## Zn4N2HF [F222]
MS1 results
energy relative to the composition-weighted average of Zn2NF and Zn2NH in their I41/amd forms: 10.07 meV per atom

## Sc5Ag4Zn(110) surface [P4/mmm], 4.8 Å thick
DFT (r2SCAN) results
workfunction: 3.67 eV

## V4C2PS [P-6m2], nitrogen incorporated on the carbon sublattice (N_C), substitution level 1/8
DFT (PBEsol) results
substitution energy E_sub: -0.98 eV

## BaLaRu2Ge2 [P4mm], neutral germanium monovacancy (VGe) (site 2 of 2), 24-atom host supercell
DFT (LDA) results
DOS near EF (about ±0.4 eV): 0.744 states/eV per atom

## Ag5F4Br [I4/m]
DFT (r2SCAN) results
calculated energy band gap: 0.34 eV

## LaNiGe2(001) surface [Pnma], 15.7 Å thick
DFT (r2SCAN) results
average nearest-neighbor distance: 2.539 Å
film thickness measured between the outermost atomic centers: 14.26 Å
shortest interatomic distance: 2.257 Å

## RhZn7 [Fm-3m], neutral zinc on the rhodium site (ZnRh), 32-atom host supercell
DFT (r2SCAN) results
average outward movement of the atoms coordinating the defect site: 0.009 Å
largest displacement magnitude among host-lattice atoms: 0.017 Å

## iron tetraboride [P63/mmc], oxygen incorporated on the boron sublattice (OB) (7-fold site), substitution level 1/32
hybrid DFT (HSE06) results
remark: doubtful
cell spin magnetic moment: 17.32 μ_B
maximum spin magnetic moment on a single atom: 2.605 μ_B

## Cs2PbCl2Br2(001) surface [I4/mmm], 8.9 Å thick
DFT (PBEsol) results
calculated energy band gap: 2.32 eV

## Ba2OsInO6 [Fm-3m], potassium incorporated on the barium sublattice (KBa), substitution level 1/6
hybrid DFT (HSE06) results
remark: not the ground state
calculated largest Eg near the Fermi energy: 1.560 eV
calculated energy of the lowest unoccupied state relative to the highest occupied state: 0.000 eV
cell spin magnetic moment: 8 μ_B
maximum spin magnetic moment on a single atom: 1.589 μ_B

## C [P6/mmm], N substituting for C, 1 in 36
MS-PBEl results
remark: doubtful
cell spin magnetic moment: 0.375 μ_B
maximum spin magnetic moment on a single atom: 0.036 μ_B

## Mn2Ni3Ge [R-3m], neutral oxygen interstitial (O_i), 24-atom simulation cell, with respect to the elemental phases
hybrid DFT (HSE06) results
remark: doubtful: it includes the strain energy of another functional's geometry
ΔEf: -0.16 eV

## strontium hexafluorogermanate [P312]
DFT (r2SCAN) results
cell volume per atom: 15.3 Å3/atom

## TiV2Se6, Bi substituting for V in a sheet, 1 in 6
hybrid DFT (HSE06) results
remark: doubtful: this k-mesh is coarse for a metal
workfunction: 5.52 eV

## Ti2RhNiSb2(11-20) surface [R3m], 10.5 Å thick
DFT (r2SCAN) results
remark: doubtful: it includes the strain energy of another functional's geometry
specific surface energy: 1.25 J m⁻²

## UFe2Si2 [I4/mmm]
DFT (LDA) results
remark: doubtful: it includes the strain energy of another functional's geometry
E_form: -0.58 eV/atom

## LaRh4Hg [F-43m]
DFT (PBEsol) results
DOS near EF (about ±0.4 eV): 1.293 states/eV per atom

## Cs2CuAuCl6 [I4/mmm], oxygen incorporated on the chlorine sublattice (OCl) (next to 1 Au), substitution level 1/18
DFT (PBEsol) results
substitution energy E_sub: 1.28 eV

## B2 TiRu, niobium incorporated on the ruthenium sublattice (NbRu), Nb doping level: 12.5%
hybrid DFT (HSE06) results
DOS near EF (about ±0.4 eV): 0.495 states/eV per atom

## Ti5ZnSb2 [I4/mcm], (101) surface, 4.6 Å film
r2SCAN+SOC results
remark: doubtful: it includes the strain energy of another functional's geometry
specific surface energy: 1.51 J m⁻²

## chalcopyrite copper thiogallate, tantalum incorporated on the gallium sublattice (TaGa), substitution level 1/8
DFT (r2SCAN) results
a: 5.328 Å
lattice parameter c: 10.59 Å
volumetric strain based on volume per atom: 1.128 %

## MgPbSnS3 [P3m1], aluminum incorporated on the tin sublattice (AlSn) (site 1 of 2), substitution level 1/8
DFT (r2SCAN) results
calculated largest Eg near the Fermi energy: 0.575 eV
calculated energy of the lowest unoccupied state relative to the highest occupied state: 0.000 eV

## Co2Al5 [P63/mmc], germanium incorporated on the aluminum sublattice (GeAl) (next to 10 Al and 3 Co), substitution level 1/20
DFT (r2SCAN) results
DOS near EF (about ±0.4 eV): 0.264 states/eV per atom

## ScTlTe2 [R-3m], bromine incorporated on the tellurium sublattice (BrTe), substitution level 1/14
DFT (r2SCAN) results
substitution energy E_sub: -0.14 eV

## CrMnRuSb [F-43m], neutral manganese on the antimony site (MnSb), 32-atom simulation cell, with respect to the elemental phases
MACE-MPA-0 (machine-learned potential) results
ΔEf: 0.27 eV

## zinc orthosilicate phase II, rhenium incorporated on the silicon sublattice (ReSi), substitution level 1/4
hybrid DFT (HSE06) results
remark: doubtful: it includes the strain energy of another functional's geometry
substitution energy E_sub: 7.80 eV

## CV2 [Pbcn], (110) surface, 3.5 Å film
DFT (PBEsol) results
workfunction: 3.66 eV

## copper iron tin sulphide(100) surface [I-42m], 5.4 Å thick
DFT (r2SCAN) results
remark: not the ground state
DOS near EF (about ±0.2 eV): 0.159 states/eV per atom
spin polarisation near the Fermi level: 98.64 %
maximum spin magnetic moment on a single atom: 3.300 μ_B

## CoVO4 [C2/m]
PBEsol+DMFT results
maximum long-time d-shell magnetic moment in the paramagnetic phase: 0.336 μ_B
max. instantaneous d moment: 1.440 μ_B

## NbRuCo [P63/mmc]
DFT (PBEsol) results
minimum optical phonon frequency ω_min at the Γ point (imaginary modes negative): 123.0 1/cm

## Mo4C3 [R3m], neutral Mo vacancy (site 3 of 4), 28-atom cell
r2SCAN+SOC results
DOS near EF (about ±0.4 eV): 0.547 states/eV per atom

## La2RhBi4 [P-4m2]
r2SCAN+SOC results
DOS near EF (about ±0.4 eV): 0.684 states/eV per atom